DFT results

At the DFT-r2SCAN level, Mg32Pt16CuSn15 [Fmm2] shows a volume of 19.4 Å³/atom.
At the DFT-r2SCAN level, Ir<sub>5</sub>Lu<sub>2</sub>B<sub>4</sub> [No. 69] shows a volume of 13.5 Å³/atom.
At the DFT-HSE06 level, In<sub>2</sub>LiPSe<sub>2</sub> [No. 9] shows a volume of 26.2 Å³/atom.
At the DFT-r2SCAN level, Nb<sub>7</sub>HfSi<sub>8</sub>O<sub>32</sub> [No. 121] shows a volume of 10.7 Å³/atom.
According to DFT-r2SCAN, VNbC<sub>2</sub> [No. 166] has a volume of 10.1 Å³/atom.
At the DFT-r2SCAN level, Be15PbSi16As32 [I-4] shows a volume of 19.4 Å³/atom.
At the DFT-r2SCAN level, Rh<sub>4</sub>Ce<sub>3</sub>Si<sub>4</sub> [No. 71] shows a volume of 18.7 Å³/atom.
At the DFT-r2SCAN level, ThY<sub>4</sub>N<sub>5</sub> [No. 87] shows a volume of 15.2 Å³/atom.
According to DFT-PBEsol, AlCu<sub>2</sub>Ni<sub>3</sub> [No. 164] has a volume of 11.1 Å³/atom.
According to r²SCAN+rVV10, ZnAuLaAs<sub>2</sub> [No. 156] has a volume of 22.4 Å³/atom.
According to r²SCAN+rVV10, PdRh2Nb4Te12 [C2/m] has a volume of 26.7 Å³/atom.
At the DFT-r2SCAN level, YPdPb [P-62m] shows a volume of 22.6 Å³/atom.